{"compound": "ZnSiS3", "system": "ultrathin sheet", "method": "DFT-PBEsol", "remark": "doubtful", "workfunction [eV]": 5.23}
{"compound": "TaMoSeTe3", "system": "ultrathin sheet, in-plane uniaxial ε = +1%, ⊥ shortest lattice translation", "method": "rev-vdW-DF2", "remark": "doubtful", "workfunction [eV]": 4.97}
{"compound": "ordered CdSe0.5Te0.5", "system": "ultrathin sheet", "method": "DFT-PBE", "workfunction [eV]": 4.59}
{"compound": "VTe2", "system": "sheet", "method": "WC", "workfunction [eV]": 4.63}
{"compound": "Ti3S5Te", "system": "ultrathin sheet", "method": "PBE+SOC", "remark": "doubtful", "workfunction [eV]": 5.18}
{"compound": "TaS2", "system": "sheet, +1% biaxial strain in its plane", "method": "MS2", "workfunction [eV]": 5.16}
{"compound": "NbSe2", "system": "ultrathin sheet, uniaxial strain of -1% parallel to the shortest primitive vector", "method": "DFT-PBE", "workfunction [eV]": 5.52}
{"compound": "VSeTe", "system": "ultrathin sheet, in-plane uniaxial ε = +1.5%, ⊥ shortest lattice translation", "method": "DFT-PBEsol", "remark": "doubtful", "workfunction [eV]": 5.29}
{"compound": "NiSBr", "system": "ultrathin sheet", "method": "DFT-PBE", "workfunction [eV]": 5.28}
{"compound": "ordered HfS0.25Se0.25Te1.5", "system": "ultrathin sheet", "method": "DFT (LDA)", "workfunction [eV]": 5.02}
{"compound": "RuNbTe4", "system": "ultrathin sheet, with the lattice vectors of TaNbTe4", "method": "DFT-PBE", "workfunction [eV]": 4.34}
{"compound": "ordered NbSe1.5Te0.5", "system": "ultrathin sheet", "method": "DFT-PBE", "remark": "doubtful", "workfunction [eV]": 5.41}
{"compound": "WNbTe4", "system": "ultrathin sheet", "method": "DFT (LDA)", "workfunction [eV]": 5.17}
{"compound": "NbSeTe", "system": "ultrathin sheet", "method": "DFT-PBEsol", "workfunction [eV]": 5.10}
{"compound": "MoReS4", "system": "ultrathin sheet", "method": "DFT-r2SCAN", "workfunction [eV]": 4.63}
{"compound": "TaWTe4", "system": "sheet", "method": "DFT-PBE", "workfunction [eV]": 4.89}
{"compound": "WReS2Se2", "system": "ultrathin sheet", "method": "DFT-r2SCAN", "remark": "doubtful", "workfunction [eV]": 4.67}
{"compound": "VSe2", "system": "ultrathin sheet, uniaxial strain of -0.5% parallel to the shortest primitive vector", "method": "DFT-PBEsol", "remark": "not the ground state", "workfunction [eV]": 5.03}
{"compound": "ordered MnSe0.75Te0.25", "system": "ultrathin sheet, uniaxial strain of +1.5% parallel to the shortest primitive vector, no Poisson relaxation", "method": "WC", "remark": "doubtful", "workfunction [eV]": 4.10}
{"compound": "WVS4", "system": "ultrathin sheet", "method": "DFT (LDA)", "workfunction [eV]": 6.20}
{"compound": "TiSnS3Se", "system": "ultrathin sheet, biaxial in-plane strain ε = +1%", "method": "DFT (LDA)", "workfunction [eV]": 6.17}
{"compound": "Ti3SnS8", "system": "sheet", "method": "optB86b-vdW", "workfunction [eV]": 6.14}
{"compound": "ordered TiSe1.5S0.5", "system": "ultrathin sheet", "method": "DFT-PBEsol", "workfunction [eV]": 5.42}
{"compound": "NbSSe", "system": "ultrathin sheet", "method": "DFT-PBE", "remark": "doubtful", "workfunction [eV]": 5.92}
{"compound": "ZrMoS4", "system": "ultrathin sheet", "method": "DFT-PBEsol", "workfunction [eV]": 6.16}
{"compound": "WTe2", "system": "sheet", "method": "rev-vdW-DF2", "workfunction [eV]": 4.62}
{"compound": "HfTi2Se5Te", "system": "ultrathin sheet", "method": "DFT-PBEsol", "remark": "doubtful", "workfunction [eV]": 5.13}
{"compound": "VSnS2Se2", "system": "ultrathin sheet, in-plane uniaxial ε = -1.5%, ⊥ shortest lattice translation", "method": "AM05", "workfunction [eV]": 5.50}
{"compound": "NbNBr", "system": "ultrathin sheet", "method": "DFT-PBE", "remark": "doubtful", "workfunction [eV]": 4.72}
{"compound": "TaSe2", "system": "ultrathin sheet, biaxial in-plane strain ε = -2%", "method": "DFT-PBEsol", "workfunction [eV]": 5.36}
{"compound": "FeS", "system": "sheet", "method": "DFT-r2SCAN", "workfunction [eV]": 4.90}
{"compound": "ordered Ta0.5Nb0.5MoSe4", "system": "ultrathin sheet, uniaxial strain of +1.5% in the sheet plane, transverse to the shortest primitive vector, no Poisson relaxation", "method": "DFT-r2SCAN", "workfunction [eV]": 5.64}